Computed values

compound  case  method  remark  reacting B-O distance at the transition state (shorter of two) [Å]  reacting B-O distance at the transition state (longer of two) [Å]  reacting Mo-O distance at the transition state [Å]
amorphous SiO₂ surface bearing 4.1 OH groups per nm²  reaction O-[C6H12BO2]* + MoO2Cl2 → O-MoOCl2(O[C6H12BO2])* at a full inhibitor layer of pinacolborane (bound by HBpin + H* → BC6H12O2* + H2; 2.8 per nm²), less one molecule per cell,, 1.45 nm² cell  r²SCAN+rVV10  one patch of a glass that a learned potential made; the slab has a lower form  1.47  1.86  2.11